First-principles data

LaBe2Si2 [I4/mmm] by DFT (PBE) -> ΔEf -0.4 eV/atom
Si: silicon with 1 C, 2 N and 1 H added, and 1 Si removed, in charge state +1, structure 3fce0d by PBEsol -> E − E_start -2.69 eV
Ag2HfCl6 [P-31m], (10-11) surface by rev-vdW-DF2 (remark: perhaps lowered by a distortion) -> E_surf 0.2 J m-2
Li4SnS4 [I222] by r²SCAN+rVV10 -> signed distance to the hull of all other phases (positive above) 68 meV per atom